Within ωB97M-V//ωB97X-D3(BJ), the gas-phase DEA reaction AlHI + e⁻ → AlI⁻ + H (remark: not checked against measurements) is found to have a thermochemical threshold energy at 0 K of 1.07 eV.
a two-atom system of uncharged F and Mg in free space (lowest electronic state found, head-on collision, vs. center-of-mass energy) was studied in scalar-relativistic PBE0 (remark: not checked against measurements), where its distance of closest approach (at 1000 eV) equals 0.315 Å and its distance of closest approach (at 3000 eV) equals 0.1838 Å.